Computed values

zincblende GeC [F-43m], +1% biaxial strain parallel to (001)
functional: DFT-PBEsol
static dielectric constant: 11.1

MgGeN2 [R-3m], +1.6% uniaxial strain along [0001]
functional: DFT-PBE
static dielectric constant: 25.3

trigonal ScAl$_{3}$O$_{6}$ [P-3m1], -2% biaxial strain parallel to (0001)
functional: DFT-PBEsol
static dielectric constant: 14.4

ScIn2AlN4 [P3m1]
functional: DFT-PBEsol
remark: doubtful
static dielectric constant: 12.4

orthorhombic Ga$_{2}$PAs [Pmn2$_{1}$]
functional: DFT-r2SCAN
static dielectric constant: 12.4

hexagonal ZrSiC$_{2}$ [P6$_{3}$mc], +3% biaxial strain in (0001), no Poisson relaxation
functional: DFT-PBEsol
remark: doubtful
static dielectric constant: 19.5

Zn2TeSe [P-4m2], +1% biaxial strain in the (100) plane
functional: DFT-PBE
remark: doubtful
static dielectric constant: 12.1

Na2Be3S4 [P-6m2], +1.2% biaxial strain in the (0001) plane
functional: DFT-PBEsol
static dielectric constant: 6.7